DFT results

Crystal	Space group	Theory	Number of electrons in occupied 5p states per Ba atom	Occupied Ba 5p band center relative to the Fermi level [eV]	Number of electrons in occupied 5d states per La atom	Occupied La 5d band center relative to the Fermi level [eV]	Number of electrons in occupied 4f states per La atom	Occupied La 4f band center relative to the Fermi level [eV]
trigonal Fe2LaBa3O9	P-3m1, No. 164	r2SCAN+U	5.9	-10.85	1.4	-3.08	0.3	-2.04